Computed values

LaAgOS (P3m1), +1.6% biaxial strain in the (0001) plane; PET-OMat-S (machine-learned potential) (remark: without LO-TO splitting); top zone-centre optical mode 245 cm^-1
TiTaAl4 (Amm2); PBEsol; atomic volume 16 Å³ per atom
Ag₆SiMoO₈ (R3); PET-OMat-S (machine-learned potential); wavenumber of the lowest-lying optical phonon at the Brillouin zone centre (negative if imaginary) 43.90 cm^-1
Li₃Fe₃TiO₈ (R3̄m); PBE+U; heat of formation -2.2 eV/atom